First-principles data

MoGeSi [#12] by GGA-PBEsol => lowest zone-center optical phonon frequency (negative if imaginary) 162.8 cm⁻¹
GeSi3C [#8] by SevenNet-l3i5 (machine-learned potential) (remark: doubtful: it relaxed to a cell whose proportions differ from the given one's by over 8%) => lowest zone-center optical phonon frequency (negative if imaginary) 94.85 cm⁻¹
TaW3 [#166] by EAM (force field) => lowest zone-center optical phonon frequency (negative if imaginary) 103.5 cm⁻¹
GeBi2Se2Te2 [R3m] by LDA => lowest zone-center optical phonon frequency (negative if imaginary) 39.36 cm⁻¹
ScZnInO4 [#160] by GGA-PBEsol => lowest zone-center optical phonon frequency (negative if imaginary) 79.99 cm⁻¹
YScIn2N4 [#166] by GGA-PBEsol => lowest zone-center optical phonon frequency (negative if imaginary) 85.75 cm⁻¹
Sr2HfTiO6 [#87] by GGA-PBE => lowest zone-center optical phonon frequency (negative if imaginary) -40.13 cm⁻¹
Ti2CrN3 [Immm] by PET-OMat-S (machine-learned potential) => lowest zone-center optical phonon frequency (negative if imaginary) 84.94 cm⁻¹
Y2Sc2InN5 [#12] by PET-OMat-S+D3(BJ) (machine-learned potential) => lowest zone-center optical phonon frequency (negative if imaginary) 119.7 cm⁻¹
RhCo4 [#87] by PET-OMat-S (machine-learned potential) => lowest zone-center optical phonon frequency (negative if imaginary) 155.6 cm⁻¹
Pt2GeSi [Pmma] by SevenNet-l3i5 (machine-learned potential) => lowest zone-center optical phonon frequency (negative if imaginary) -45.76 cm⁻¹
TiTa2NbC4 [#160] by GGA-PBE => lowest zone-center optical phonon frequency (negative if imaginary) 97.63 cm⁻¹
Ga3Al2AsSb4 [Imm2] by GGA-PBEsol => lowest zone-center optical phonon frequency (negative if imaginary) 44.99 cm⁻¹
YSc3InN5 [#44] by MACE-MPA-0 (machine-learned potential) => lowest zone-center optical phonon frequency (negative if imaginary) 109.5 cm⁻¹
W2GeSi3 [#38] by PET-OMAD-S (machine-learned potential) => lowest zone-center optical phonon frequency (negative if imaginary) 145.3 cm⁻¹
CoNi4Al5 [#123] by SevenNet-0 (machine-learned potential) => lowest zone-center optical phonon frequency (negative if imaginary) 73.89 cm⁻¹